Simulation summary

In4LaY (space group F-43m, cubic) by WC → density of states within about 0.2 eV of the Fermi level 0.582 states/eV per atom, shear modulus (Hill average) 33.25 GPa, Young's modulus (Hill average) 85.31 GPa, elastic constant C11 114.6 GPa, elastic constant C12 40.85 GPa, elastic constant C44 31.04 GPa
LaInSi2 (space group P-3m1, trigonal) by DFT-r2SCAN → volume 23.8 Å³/atom
LaAuAl5 (space group P4/mmm, tetragonal) by DFT-r2SCAN → resistivity from phonons at 300 K (in the basal plane) 17.95 μΩ cm, resistivity from phonons at 300 K (along c) 47.19 μΩ cm, electron-phonon coupling constant λ 0.507, electrons' mean free path at 300 K 8.252 nm
Ga2SnTe4 (space group C2/m, monoclinic), in the unit cell of Ga2GeTe4 by DFT-HSE06 → calculated band gap 0.00 eV
SiH3I (space group Pmn2_1, orthorhombic), external pressure of 1.5 GPa by HSE06+D3 (remark: without LO-TO splitting) → top optical phonon 2280 cm-1
CdSnAsBi (space group I2_12_12_1, orthorhombic) by DFT-r2SCAN → calculated band gap 0.00 eV
TiSiC2 (space group P-4m2, tetragonal) by MACE-MPA-0 (machine-learned potential) → volume 11.8 Å³/atom
Ba2AlGeP (space group P2_1/m, monoclinic) by PET-OMAD-S (machine-learned potential) (remark: without LO-TO splitting) → top optical phonon 336 cm-1